Simulation summary

Formula & Symmetry & System & Theory & Remark & Result \\
\hline
AuY$_{2}$Mg & - & slab model of the (110) surface, film thickness ~8 Å & PBEsol & - & lattice constant a 5.176 Å; lattice constant b 7.194 Å; mean distance to the nearest neighbour 3.038 Å; height between the outermost atoms 5.345 Å \\
Ba$_{2}$SiS$_{4}$ & Ama2 & - & r²SCAN & - & hole mass (harmonic mean over directions) 1.303 m_e \\
CdK$_{2}$GeO$_{4}$ & I$\bar{4}$ & indium dopant on a germanium site, 1 in every 4 substituted & r²SCAN & - & lattice constant a 5.993 Å; lattice constant c 7.524 Å; mean distance from the doped site to its 4 nearest neighbours 2.028 Å; change in volume per atom 1.929 % \\
Al$_{5}$Co$_{2}$ & P6$_{3}$/mmc & iridium dopant on a cobalt site (12-fold site), 1 in every 8 substituted & PBEsol & - & substitution energy -0.89 eV \\
NiLaO$_{6}$I & P312 & - & PBEsol & - & net moment 0.22 μB per atom \\
U$_{2}$AsN$_{2}$ & P$\bar{3}$m1 & neutral vacant uranium site, pure-element reservoirs, 30-atom supercell & LDA & doubtful: it includes the strain energy of another functional's geometry & defect formation energy 4.86 eV \\
InNbS$_{2}$ & P$\bar{6}$m2 & (11$\bar{2}$0)-oriented surface, slab thickness = 8.2 Å & HSE06 & - & work function 4.11 eV \\
WSrBa$_{2}$O$_{6}$ & C2/m & (010)-oriented surface, slab thickness = 6.0 Å & r2SCAN+D3(BJ)-ATM & - & electron affinity 1.68 eV \\
NbK$_{2}$Cl$_{6}$ & P4/mnc & - & r2SCAN+SOC & - & density of states within about 0.4 eV of the Fermi level 0.784 states/eV per atom \\
Ba2Ag3GaAl4 & C222 & La substituting for Ba, 1 in 6 & PBEsol & - & substitution energy -0.69 eV \\
D019 Co$_{3}$W & - & - & HSE06 & - & density of states within about 0.4 eV of the Fermi level 0.354 states/eV per atom; spin polarisation near the Fermi level 12.49 %; largest spin moment on one atom 1.108 μB \\
TeO$_{3}$ & C2/m & two-dimensional (2D) nanosheet, 1L nanosheet & optB88-vdW & - & ionization potential 9.43 eV \\
ZnRh$_{3}$Ca$_{2}$ & R$\bar{3}$m & gallium dopant on a zinc site, 1 in every 4 substituted & HSE06 & - & substitution energy -0.95 eV \\
In$_{2}$Cd$_{2}$AgNaS$_{6}$ & Pm & - & PBEsol & doubtful: the gap is so narrow that the bands may be inverted & hole mass (harmonic mean over directions) 0.329 m_e \\
Ga$_{4}$BP$_{4}$Sb & R3m & (11$\bar{2}$0)-oriented surface, slab thickness = 3.8 Å & r²SCAN & - & electron affinity 3.92 eV \\
SrBiO2Br & P21/m & Ti substituting for Bi, 1 in 6 & HSE06 & - & calculated widest gap near the Fermi level 2.923 eV; calculated gap between filled and empty levels 2.923 eV; net spin moment of the cell 1 μB; largest spin moment on one atom 0.567 μB \\